Computed values

HSE run on MoOF2 [I4/m] finished: max. abs. magnetic moment per Mo atom (within atomic spheres) = 1.52 Bohr magnetons
r²SCAN run on La3Pt7Au2 [#166] finished: Vzz(Au) = -26.8 ×10²¹ V/m², quadrupole asymmetry parameter for gold = 0.00, size of the Au NMR quadrupolar coupling CQ = 354 MHz, highest zero-field quadrupole resonance frequency of the Au nuclei = 177 MHz